Relaxed structures from a DFT study of CO adsorbed on fluorinated wurtzite ZnO(0001), with 5.6 bridging F per nm²

They can include metastable forms and reference structures, such as a clean host or a free molecule. Learned potentials proposed many of the starting structures, and made any amorphous part.

A slab (CF6H6O49Zn48), relaxed in r2SCAN+rVV10 with the first 54 atoms held:
110
Lattice="11.174 0 0 -5.587 9.677 0 0 0 28" pbc="T T F"
H 0.863 1.576 5
H 6.45 1.576 5
H 0.863 4.802 5
H 6.45 4.801 5
H 0.863 8.027 5
H 6.45 8.027 5
O 0.86 1.577 5.964
O 6.447 1.577 5.964
O 3.672 3.197 5.997
O 9.259 3.197 5.997
O 0.86 4.803 5.964
O 6.447 4.803 5.964
O -1.915 6.423 5.997
O 3.672 6.423 5.997
O 0.86 8.028 5.964
O 6.447 8.029 5.964
O -1.915 9.648 5.997
O 3.672 9.649 5.997
Zn 4.475 1.585 6.592
Zn 10.062 1.585 6.592
Zn 1.898 3.19 6.626
Zn 7.486 3.19 6.626
Zn -1.112 4.81 6.592
Zn 4.475 4.81 6.592
Zn -3.688 6.416 6.626
Zn 1.899 6.416 6.626
Zn -1.112 8.036 6.592
Zn 4.475 8.036 6.592
Zn -3.688 9.642 6.626
Zn 1.898 9.642 6.626
O 4.606 1.587 8.586
O 10.193 1.587 8.586
O 1.752 3.179 8.559
O 7.339 3.179 8.559
O -0.981 4.812 8.586
O 4.606 4.812 8.586
O 1.752 6.405 8.559
O 7.339 6.405 8.559
O -0.981 8.038 8.586
O 4.606 8.038 8.586
O -3.836 9.63 8.559
O 1.752 9.63 8.559
Zn 3.638 3.2 9.166
Zn 9.225 3.2 9.166
Zn -1.949 6.425 9.166
Zn 3.638 6.425 9.166
Zn -1.949 9.651 9.166
Zn 3.638 9.651 9.166
Zn 0.864 1.565 9.272
Zn 6.451 1.565 9.272
Zn 0.864 4.791 9.272
Zn 6.451 4.79 9.272
Zn 0.864 8.016 9.272
Zn 6.451 8.016 9.272
O 3.601 3.17 11.14
O 9.165 3.201 11.128
O -1.986 6.438 11.139
O 3.578 6.407 11.128
O -1.998 9.643 11.13
O 3.606 9.643 11.115
O 0.882 1.59 11.221
O 6.458 1.581 11.232
O 0.89 4.798 11.232
O 6.477 4.8 11.232
O 0.873 8.018 11.231
O 6.468 8.008 11.221
Zn 4.556 1.558 11.745
Zn 10.142 1.589 11.673
Zn -1.027 4.811 11.676
Zn 4.559 4.798 11.677
Zn 4.555 8.021 11.673
Zn -1.03 8.051 11.741
Zn -3.816 9.638 11.907
Zn 1.792 9.638 11.905
Zn 1.794 3.189 11.954
Zn 7.364 3.184 11.959
Zn 1.777 6.414 11.958
Zn 7.38 6.409 11.952
O 10.111 1.599 13.601
O -1.052 4.819 13.606
O 4.535 4.785 13.607
O 4.525 8.007 13.601
O 4.536 1.504 13.694
O -1.048 8.098 13.688
O -3.855 9.638 13.88
O 1.858 9.638 13.866
O 1.821 3.187 13.962
O 7.383 3.182 13.971
O 1.798 6.416 13.97
O 7.409 6.412 13.96
Zn 3.74 3.168 14.309
Zn 9.301 3.209 14.292
Zn -1.847 6.436 14.305
Zn 3.716 6.397 14.292
Zn 3.743 9.641 14.275
Zn -1.967 9.637 14.401
Zn 0.683 1.585 14.496
Zn 0.69 4.803 14.544
Zn 6.277 4.798 14.544
Zn 6.271 8.016 14.494
Zn 6.333 1.536 14.553
Zn 0.746 8.063 14.553
F -0.283 3.209 15.623
F 5.308 6.402 15.622
F 5.309 9.644 15.622
F 5.282 3.2 15.654
F -0.302 6.411 15.652
F 0.183 9.641 15.794
C -2.109 9.597 16.515
O -2.113 9.583 17.637
